Computed values

Compound & Symmetry & Case & Functional & Remark & Result \\
\hline
NbW & Pm-3m & - & PET-OMat-S (machine-learned potential) & - & formation energy -0.01 eV/atom \\
BSi2Ti6 & P-62m & (0001)-plane biaxial strain: +1.6% & DFT-PBE & - & density of states within about 0.2 eV of the Fermi level 0.646 states/eV per atom; energy relative to the unstrained cell 6.520 meV/atom; mean in-plane stress, positive in tension 4.474 GPa \\
MgMnSe2 & P-3m1 & - & PBE+U & not the ground state & largest spin moment on one atom 4.462 μB \\
Al2Ni2TiW & Imm2 & - & EAM (force field) & without LO-TO splitting & highest zone-center phonon 459 cm-1 \\
PdPtSi2 & Pmn2_1 & under uniaxial strain of +2.4% in the [100] direction, other dimensions fixed & DFT-PBE & - & density of states within about 0.2 eV of the Fermi level 0.233 states/eV per atom \\
ordered K0.5Rb0.5H & P4/mmm & - & vdW-DF-C09 & doubtful & electron effective mass 0.41 m_e \\
CrGeTe3 & - & sheet, +2.4% biaxial strain in its plane & DFT-PBEsol & - & ionization potential 5.18 eV \\
BiGeInTe4 & - & sheet & DFT-PBEsol & doubtful & work function 4.35 eV \\